DFT results

[HSE06] SnO (Pnma, no. 62), sheet, 2-layer stack: computed E_g (direct) = 3.283 eV; vs experimental value: bulk SnO (P4/nmm): smallest direct gap 2.27 eV